r2SCAN+rVV10 gives the (010) face of CoPS (cobalt phosphosulfide) (Pmn2₁) (d_slab = 13.1 Å) a γ_surf of 1.9 J/m^2.
DFT (PBEsol) gives a (100)-oriented epsilon-Ag₃Sn surface (Pmmn) (d_slab = 4.8 Å) a γ_surf of 0.8 J/m^2.
optB88-vdW gives a (10-11)-oriented SrMn₂F₆ surface (P-31m) (d_slab = 3.5 Å) (remark: doubtful: it includes the strain energy of another functional's geometry) a γ_surf of 0.7 J/m^2.
DFT (PBEsol) gives a (101)-oriented Ta₅Rh₄Pt surface (P4/mmm) (d_slab = 11.2 Å) a γ_surf of 2.9 J/m^2.